Q: What does PBE give for In(Al) (4-fold site) in Sr-Al compound SrAl4 (I4/mmm) (substitution level 1/20)?
A: The density of electronic states g(E) within roughly 0.4 eV on either side of the Fermi level is 0.287 states/eV per atom.